First-principles data

At the rev-vdW-DF2 level, SiH₂CH₃* → CH₃* + SiH₂* on Si/Ti-terminated Ti₅Si₃(0001) (remark: the program warned about an electronic state) shows a r(C···Si) of the scissile bond in the transition structure of 3.47 Å, a magnitude of the imaginary frequency at the transition state in the rigid-slab approximation of 34 1/cm, a net adsorbate charge at the transition state from Bader analysis of -1.07 e and a ZPE correction to the forward barrier of -0.10 eV.